{"formula": "surface reaction IrO(acac)(ads) → Ir(acac)(ads) + O(ads) on Ir(111)", "case": "acac: acetylacetonate", "xc": "r²SCAN+rVV10//rev-vdW-DF2", "remark": "the same calculation in rev-vdW-DF2 missed its lab check", "transition-state energy relative to the adsorbed reactant [eV]": 0.70}
{"formula": "amorphous oxide with a metal composition of In:Ga:Zn = 3:1:2", "case": "Zn atom (bonded to 4 O; 3.89 Å from the defect) at an O vacancy holding one H (charge +1; as H on metal; the missing O was bonded to 2 In and 2 Zn; nearest metals Zn at 1.8 Å, In at 2.1 Å, In at 2.5 Å, Zn at 2.6 Å and In at 3.1 Å)", "xc": "LAK on r²SCAN geometries", "remark": "such values missed their lab check; a learned potential made the glass", "QCC C_Q for Zn-67 [MHz]": -15.1}
{"formula": "an isolated pair of neutral H and Cs atoms", "case": "lowest electronic state found, the interaction energy over the bare nuclei's repulsion", "xc": "scalar-relativistic r²SCAN", "remark": "not checked against measurements", "Coulomb screening function at an internuclear distance of 1.2 Å": 0.0118, "Coulomb screening function at an internuclear distance of 1.3 Å": 0.00840, "Coulomb screening function at an internuclear distance of 1.4 Å": 0.00569, "Coulomb screening function at an internuclear distance of 1.5 Å": 0.00346, "Coulomb screening function at an internuclear distance of 1.6 Å": 0.00159, "Coulomb screening function at an internuclear distance of 1.8 Å": -0.00133}
{"formula": "aqueous cleavage of the Si-O bond of Si(CH3)3-OSi(OH)3 (a cluster model of a silylated oxide or low-k film) by two HF", "case": "3 further explicit waters, etchant at 1 mol/L, its parts already together, direct path with no adduct", "xc": "LC-ωPBE-D3(BJ)/SMD//B3LYP-D4", "remark": "this method missed its lab check", "G(reactant complex) − G(separated reactants) at 25 °C [kJ mol⁻¹]": 31.5, "free energy of activation for Si–F bond formation with Si–O bond cleavage and 5 hydrogen transfers at 25 °C, measured from the isolated reactants [kJ mol⁻¹]": 95.5, "ΔG(separated reactants → product complex) at 25 °C [kJ mol⁻¹]": 17.4}
{"formula": "process TaCl5(CO)(g) + e⁻ → TaCl4(CO)(g) + Cl⁺(g) + 2e⁻", "xc": "ωB97M-V//ωB97X-D3(BJ)", "remark": "not checked against measurements", "thermodynamic threshold (T = 0 K) [eV]": 16.40}
{"formula": "initially bare Ru(10-10), after adsorbing 8.7 O per nm²", "case": "removal of one surface atom as RuO3(g), 0.92 nm² cell", "xc": "r²SCAN+rVV10", "remark": "not checked against measurements; an upper bound; r2SCAN+rVV10's magnetism here may be an artefact", "energy of removal at the most favourable site found, using surface ligands where any are needed [eV]": 8.59}
{"formula": "HNCO adsorbed on bare Cu(111)", "case": "coverage 1.14 per nm², intact", "xc": "r²SCAN+rVV10", "remark": "this method missed its lab check", "E_ads (negative for stable adsorption) [eV]": -0.45}
{"formula": "the gas-phase reaction WOCl4 → WOCl3 + Cl", "xc": "ωB97M(2)//PBE0-D3(BJ)", "bond dissociation enthalpy at 298 K [kJ mol⁻¹]": 284.6}
{"formula": "gaseous TiCl3", "case": "name: titanium trichloride", "xc": "ωB97X-D3(BJ)", "zero-point energy [eV]": 0.105}
{"formula": "reduced-density amorphous InGaZnO4 (ρ = 4.75 g cm⁻³)", "case": "Zn atom (bonded to 4 O; 2.71 Å from the defect) at an O vacancy holding one H (charge -1; as H on metal; the missing O was bonded to 3 In; nearest metals In at 1.6 Å, In at 1.9 Å, In at 2.1 Å, Zn at 3.0 Å and Zn at 3.3 Å)", "xc": "LAK on r²SCAN geometries", "remark": "such values missed their lab check; a learned potential made the glass; it may ionize in a larger cell; metals trap two of the electrons, and in HSE06 such forms are almost never as stable as charge +1", "QCC C_Q for Zn-67 [MHz]": 38.8}
{"formula": "surface reaction Zn(C2H5)2_ads → Zn(C2H5)_ads + C2H5_ads on Mo(110) with a F precoverage of 10.7 × 10¹⁴ atoms/cm²", "case": "1.12 nm² cell", "xc": "harmonic transition-state theory on r²SCAN+rVV10//rev-vdW-DF2", "remark": "the same calculation in rev-vdW-DF2 missed its lab check on clean surfaces' barriers; the layer has a lower arrangement that the search missed; the layer rearranges into a higher form than its reference, and a lower one may exist; no saddle, as the path falls straight to the products; may be too fast, as any rise to the separated fragments isn't counted", "log10 of the reactive sticking coefficient at 300 °C, neglecting site blocking by the layer": 0.0}
{"formula": "SiO2 (amorphous, Si-CH3 coverage 4.1 nm⁻²)", "case": "etch step (*O)3Si(CH3) + HF(g) + H2O(g) → (*O)3SiF + CH4(g) + H2O(g) (HF replacing CH3, with H2O as the proton's relay), at the Si that starts bonded to O at 1.61, O at 1.64, O at 1.66 and C at 1.84 Å, whose 1.84 Å bond breaks, 1.45 nm² cell", "xc": "RPBE//r²SCAN+rVV10", "remark": "not checked against measurements; may include the release of crowding strain; one patch of a glass that a learned potential made; one site of one small amorphous model", "relative energy of the separated products (separated reactants = 0) [eV]": -1.69, "energy change on forming the adsorbed products from the separated reactants [eV]": -1.60, "total desorption energy of the two gaseous products [eV]": -0.08}
{"formula": "W(110) (clean surface)", "case": "reaction HfCl4 → HfCl3* + Cl* at a full inhibitor layer of acetylacetone (enol) (bound by Hacac → C5H7O2* + ½ H2; 2.7 per nm²), 1.48 nm² cell", "xc": "r²SCAN+rVV10", "remark": "not checked against measurements", "energy change of reaction from isolated reactants to adsorbed products [eV]": -0.23}
{"formula": "AlP", "sg": "F-43m", "case": "Lomer edge dislocation, Burgers vector 1/2⟨110⟩, line along ⟨110⟩, glide plane (001), core structure: 5/7 ring, dipole array with cores 19 Å apart", "xc": "DFT (r2SCAN)", "remark": "not checked against measurements; the crystal between the cell's cores is strongly sheared", "lower end of the bond-angle range at the P core [degrees]": 93, "widest bond angle at the phosphorus core [degrees]": 128, "minimum Voronoi atomic volume deviation from the bulk value in the P dislocation core [%]": -10.6, "max[(V_Voronoi − V_bulk)/V_bulk] over atoms at the P core [%]": 16.0}
{"formula": "the gas-phase dissociative ionization e⁻ + ZnCl2(OH2) → ZnCl2⁺ + H2O + 2 e⁻", "xc": "PBE0-D3(BJ)//ωB97X-D3(BJ)", "remark": "not checked against measurements", "thermodynamic threshold (T = 0 K) [eV]": 11.96}
{"formula": "fluorinated (111) surface of cubic bixbyite In2O3, 3.4 F atoms/nm²", "case": "reaction In(CH3)2* + F* + CH4(g) → In(CH3)3* + HF(g) at a top In atom (originally bonded to 3 O and 3 F), 1.78 nm² cell", "xc": "RPBE//r²SCAN+rVV10", "remark": "not checked against measurements; a state may be metastable", "reaction energy for uptake of the ligand [eV]": 2.14}
{"formula": "CH3CCHCCH3 adsorbed on IrAl(110) exposing both Al and Ir atoms", "xc": "rev-vdW-DF2", "total net Bader charge summed over the adsorbate atoms [e]": -0.30, "work function change upon adsorption at one adsorbate per 1.02 nm² [eV]": -0.64, "ω_max of the adsorbate (harmonic) [cm-1]": 2997}
{"formula": "isolated Al adatom on Al(111) with in-surface Ge at a concentration of 1/4 ML", "xc": "r²SCAN+rVV10", "remark": "not checked against measurements; the added element's arrangement is assumed", "Ea for hopping along the fast-diffusion direction [eV]": 0.093, "activation energy for adatom exchange with a surface atom [eV]": 0.196}
{"formula": "2-atom Ru cluster on the Pt(111) surface", "case": "unreacted with the surface", "xc": "r²SCAN+rVV10", "remark": "this method missed its lab check; its magnetic state differs between methods", "energy of the heaped or upright form less the flat-lying form [eV]": 2.48}
{"formula": "gas-phase reaction BiEt3 → BiHEt2 + C2H4", "xc": "ωB97M(2)//PBE0-D3(BJ)", "remark": "not checked against measurements", "reaction enthalpy change, ΔH_rxn (298 K) [kJ mol⁻¹]": 108.1}
{"formula": "Si0.5Ge0.5(100) 2×1 with a single H bonded to each dimer atom", "case": "etch step (*Ge)(*Si)SiF2 + HF(g) + H2O(g) → (*Si)SiF3 + *GeH + H2O(g) (HF breaking the Si-Ge back bond, with H2O as the proton's relay; once the site has reacted with 1 HF), at a site where one Si atom starts bonded to F at 1.60, F at 1.60, Si at 2.35, Ge at 2.38 Å, 1.22 nm² cell", "xc": "r²SCAN+rVV10", "remark": "not checked against measurements; one random arrangement of the alloy", "E_coads of both molecules before reaction (negative if bound) [eV]": -0.85, "ΔEr from isolated reactants to desorbed products [eV]": -1.12, "energy of the adsorbed product state with respect to the separated reactants [eV]": -1.19, "energy to desorb the gaseous product [eV]": 0.07}
{"formula": "amorphous indium-zinc oxide (1:2 In:Zn)", "case": "O atom (bonded to 3 In and 1 Zn; 3.85 Å from the defect) at an O vacancy holding one H (charge +1; as H on metal; the missing O was bonded to 3 In and 1 Zn; nearest metals Zn at 2.1 Å, In at 2.1 Å, In at 2.6 Å, In at 3.1 Å and In at 3.2 Å)", "xc": "HSE06 on r²SCAN geometries", "remark": "such values missed their lab check; a learned potential made the glass", "C_Q (e²qQ/h) of ¹⁷O [MHz]": 5.06}
{"formula": "amorphous AlOF", "case": "reaction Al(NMe2)2* + F* → Al vacancy + AlF(NMe2)2(g) at a top Al atom (originally bonded to 4 F and 2 O), in a rebuilt form of the surface, 1.39 nm² cell", "xc": "ωB97M-V//r²SCAN+rVV10", "remark": "not checked against measurements; one site of one small amorphous model", "energy required for desorption of the etch product [eV]": 5.86}
{"formula": "gaseous YOBr", "case": "name: bromooxoyttrium", "xc": "r²SCAN-D4//ωB97X-D3(BJ)", "remark": "not checked against measurements", "ionization energy without geometry relaxation [eV]": 8.92, "ionization energy (adiabatic) [eV]": 8.76, "E(neutral) − E(anion) with both at the neutral equilibrium geometry [eV]": 1.30, "EA (adiabatic) [eV]": 1.41, "vertical photodetachment energy of the anion [eV]": 1.44}
{"formula": "bare TiN(100) substrate compared with an amorphous Si3N4 substrate exposing 4.3 NH2 and 4.3 NH sites per nm²", "case": "initial uptake of bis(cyclopentadienyl)ruthenium after the inhibitor 3-hexyne (100 Pa; a layer with a one-molecule gap in each cell wherever it stays), precursor at 10 Pa", "xc": "transition-state theory on rev-vdW-DF2//r²SCAN+rVV10 (no better than guessing on published processes)", "remark": "this method missed its lab check on sticking probabilities; first steps on ideal surfaces, not a film's selectivity; one patch of a glass that a learned potential made; the limits are for a further step that takes 1 s or no time; the slab has a lower form; this approach missed its lab check on selectivity; uptake on TiN(100) is rough", "lower limit of log10 of the uptake rate on TiN(100) over that on Si3N4 at 150 °C": 11.9, "lower limit of log10 of the uptake rate on TiN(100) over that on Si3N4 at 250 °C": 9.8, "lower limit of log10 of the uptake rate on TiN(100) over that on Si3N4 at 350 °C": 7.1, "upper limit of log10 of the uptake rate on TiN(100) over that on Si3N4 at 150 °C": 16.9, "upper limit of log10 of the uptake rate on TiN(100) over that on Si3N4 at 250 °C": 13.9, "upper limit of log10 of the uptake rate on TiN(100) over that on Si3N4 at 350 °C": 9.6}
{"formula": "N on O's site in amorphous In-Zn oxide (In:Zn = 1:5)", "case": "at an O site originally bonded to Zn at 1.90 Å, Zn at 1.91 Å, Zn at 1.92 Å, In at 2.30 Å, Fermi level at the conduction band minimum, against ½N2 and ½O2", "xc": "hybrid DFT (HSE06)", "remark": "a learned potential made the glass; not checked against measurements, and a related check on crystals missed; a single hole may be bound too weakly; one site in one model; may include the glass's own relaxation", "energy required to form the defect in charge state 0 [eV]": 4.87}
{"formula": "2-atom Rh cluster on the bare NiAl(110) surface", "case": "lowest form found, unreacted with the surface", "xc": "r²SCAN+rVV10", "remark": "this method missed its lab check", "energy gain per atom on clustering of isolated adatoms (positive if clustering is favorable) [eV]": 0.17, "E_(N−1) + E1 − EN (adsorbed clusters and isolated adatom) [eV]": 0.35, "formation energy per atom relative to the bulk metal [eV]": 1.01, "cohesive energy per atom of the adsorbed cluster, including its bonding to the surface, vs. free atoms (positive = bound) [eV]": 4.78}
{"formula": "clean Si(100)-p(2×2) surface with asymmetric dimers", "case": "C atom (in CH3; bonded to 3 H, and to Si of the surface) of reacted AlMe2Cl (split into CH3AlCl (on Si) and CH3 (on Si)), coverage 0.85 per nm²", "xc": "r²SCAN on r²SCAN+rVV10 geometries", "remark": "other products may be lower", "ground-state q_Bader(C) [e]": -0.68, "Q_Bader of C (final state, incl. core-hole charge) [e]": -1.39, "ΔN_Bader of the adsorbate (core-hole state minus ground state, overestimates charge transfer)": 0.27}
{"formula": "H_O (one H on an O site) in amorphous In-Ga-Zn oxide with In:Ga:Zn = 10:1:1", "case": "mean over 5 sites with 4 In around the site", "xc": "hybrid DFT (HSE06)", "remark": "a learned potential made the glass; not checked against measurements; the RPA puts such levels lower in energy; leaves out sites that trap nothing; some of its traps are shallow in r2SCAN, and may ionise in a larger cell", "trap depth Ec − Et (+/-) [eV]": -0.99, "EC − ε(+1/-1) after any downhill hop in each charge state [eV]": -1.21}
{"formula": "gas-phase reaction TiCl3(NHiPr) → TiHCl3 + HN=CMe2", "xc": "ωB97M(2)//PBE0-D3(BJ)", "remark": "not checked against measurements; the saddle lies below the separated products", "single-step enthalpy barrier at 298 K [kJ mol⁻¹]": 177.8}
{"formula": "the gas-phase reaction Ir(thd)(C2H4)2 + H2 → IrH(C2H4)2 + Hthd", "case": "thd: 2,2,6,6-tetramethyl-3,5-heptanedionato", "xc": "r²SCAN-D4//PBE0-D3(BJ)", "remark": "not checked against measurements; the saddle lies below the separated products; oxidative addition wasn't searched", "ΔH^‡ at 298 K for one step, referenced to isolated reactants [kJ mol⁻¹]": 114.2}
{"formula": "GaN", "case": "Ga(N), net spin 3 μB at charge +1 and 2 μB at charge 0", "xc": "HISS", "remark": "from an extrapolated curve; such barriers missed their lab check, and real ones can be far lower", "classical activation energy for electron capture at charge +1, from the CC diagram [eV]": 0.30}